DFT results

r2SCAN meta-GGA run on Ag16PbMg7Ge8Se32 (P1), (10-1) surface finished: surface energy σ = 0.38 J m-2
HSE06 hybrid DFT run on strontium monogermanide (SrGe) (P2₁2₁2₁, no. 19) finished: computed Eg = 0.63 eV
r2SCAN meta-GGA run on Nb2C (Pbcn), dilute Cu solute finished: solution energy of Cu = 2.63 eV, enthalpy of dissolution per Cu atom at saturation = 2.63 eV, volume change per Cu solute atom = -3.9 Å3, solution enthalpy difference (at saturation minus from the element) = 0.00 eV
DFT (PBEsol) run on Pd5B2 (C2/c) finished: ΔEf = -0.30 eV per atom; vs experimental value: formation enthalpy = -179.3 kJ/mol (Mn5C2 type)